Simulation summary

At the PBEsol level, Na4CdAs2 in R-3m, rhombohedral shows an effective mass of electrons of 0.14 m₀.